Computed values

## Sr2ZnWO6 in P21/c, Zn on Sr's site
r²SCAN with HSE06 band edges results
remark: further charges may be stable; The perfect crystal gains by a distortion that a defect or a carrier set off in another calculation, so it is probably unstable at 0 K, and these numbers are for the undistorted form
(+2/0) CTL above the VBM: 0.65 eV
(+2/0) CTL below the CBM: 3.93 eV

## monoclinic InAl2P3 in Cc, Al self-interstitial (Al_i)
r²SCAN with HSE06 band edges results
remark: further charges may be stable
(+3/+2) CTL above the VBM: 1.20 eV
(+3/+2) CTL below the CBM: 1.12 eV
(+2/+1) CTL above the VBM: 1.58 eV
(+2/+1) CTL below the CBM: 0.73 eV
(+1/0) CTL above the VBM: 2.28 eV
(+1/0) CTL below the CBM: 0.04 eV

## stannite Cu2ZnSiS4 in I-42m, Al on the Zn site (AlZn)
HSE06 results
(+1/0) CTL above the VBM: 2.33 eV
(+1/0) CTL below the CBM: 0.21 eV
(0/−1) CTL above the VBM: 2.48 eV
(0/−1) CTL below the CBM: 0.06 eV

## trigonal CaZn2Sb2 in P-3m1, C on the Sb site (CSb)
HSE06 results
(0/−1) CTL above the VBM: 0.00 eV
(0/−1) CTL below the CBM: 0.50 eV

## rhombohedral GeAs2Te4 in R-3m, As vacancy (VAs)
HSE06 results
(0/−1) CTL above the VBM: 0.00 eV
(0/−1) CTL below the CBM: 0.45 eV
(−1/−2) CTL above the VBM: 0.00 eV
(−1/−2) CTL below the CBM: 0.45 eV
(−2/−3) CTL above the VBM: 0.00 eV
(−2/−3) CTL below the CBM: 0.45 eV

## tetragonal Ga4SnSb2Se in I-42m, Sn vacancy (VSn)
r²SCAN+rVV10 with HSE06 band edges results
(0/−1) CTL above the VBM: 0.00 eV
(0/−1) CTL below the CBM: 0.67 eV
(−1/−2) CTL above the VBM: 0.32 eV
(−1/−2) CTL below the CBM: 0.35 eV

## AgGaGeS4 in I-4, N on S's site
DD-RSH-CAM results
(0/−1) CTL above the VBM: 1.55 eV
(0/−1) CTL below the CBM: 2.19 eV

## rhombohedral Zn2In2S5 in R3m, S vacancy (VS), site 3a: 0 0 0.95
HSE06 results
remark: further charges may be stable; The perfect crystal gains by a distortion that a defect or a carrier set off in another calculation, so it is probably unstable at 0 K, and these numbers are for the undistorted form
(+2/0) CTL above the VBM: 0.36 eV
(+2/0) CTL below the CBM: 0.50 eV